Computed values

HSE06 hybrid DFT run on Hf2Si3C4Ge in R3m, at 6 GPa finished: atomic volume = 13.9 A^3/atom
DFT-LDA run on monoclinic CdSn2Br6 in C2/m, no. 12 finished: atomic volume = 28.2 A^3/atom
DFT (PBEsol) run on HfZr2TiN4 in Pmm2 finished: atomic volume = 11.1 A^3/atom
DFT (PBEsol) run on Na2Hf2O5 in C2/m finished: atomic volume = 16.5 A^3/atom
TPSS run on tetragonal Al5P4Sb in I-4, no. 82 finished: atomic volume = 22.2 A^3/atom
HISS run on monoclinic YScN2 in C2/m, no. 12 finished: atomic volume = 12.9 A^3/atom
r2SCAN meta-GGA run on tetragonal Au5AgZn in P4/mmm, no. 123 finished: atomic volume = 17.8 A^3/atom
r²SCAN+D3(BJ)-ATM run on LaScSe2O2 in Aea2 finished: atomic volume = 18.5 A^3/atom
MS-B86bl run on tetragonal Cr2Mn3Al in P4/mmm, no. 123, (001) plane strained biaxially by +3% finished: atomic volume = 11.6 A^3/atom
r2SCAN meta-GGA run on tetragonal Ga4NP3 in P-4m2, no. 115 finished: atomic volume = 17.7 A^3/atom
DFT (PBEsol) run on cubic Hf2RuCu in Fm-3m, no. 225, uniaxial strain ∥ [110]: +1.6% finished: atomic volume = 16.6 A^3/atom
BLYP run on BaCdCu in P-6m2 finished: atomic volume = 30.3 A^3/atom
DFT-LDA run on Y2ScAlS6 in R3 finished: atomic volume = 20.8 A^3/atom
DFT (PBEsol) run on monoclinic SnPbC3Si3 in Pm, no. 6 finished: atomic volume = 15.4 A^3/atom
DFT (PBEsol) run on monoclinic Cs2MgPbSe2S2 in C2, no. 5 finished: atomic volume = 30.9 A^3/atom
mBEEF run on tetragonal Hf2CrAuC in P4/mmm, no. 123, under 4 GPa finished: atomic volume = 14.8 A^3/atom